First-principles data

PBEsol predicts that a neutral Cd vacancy (site 3 of 3) in Cd3HgSe2Te2 (P3m1) (32-atom cell, from the pure elements) has an E_f of 2.35 eV.

PBE+D3(BJ) predicts that a neutral Te monovacancy (V(Te)) in HfSeTe (P3m1, trigonal) (27-atom cell, from the pure elements) has an E_f of 2.80 eV.

PBE+D3 predicts that a neutral Zn monovacancy (V(Zn)) (12-fold site) in intermetallic NaZn13 (Fm-3c, cubic) (28-atom cell, Zn-rich) (remark: doubtful: it includes the strain energy of another functional's geometry) has an E_f of 0.15 eV.

SevenNet-l3i5 (machine-learned potential) gives a neutral O monovacancy (V(O)) (site 2 of 8) in silica (SiO2) (P1, triclinic) (24-atom cell, O-rich) an E_f of 5.70 eV.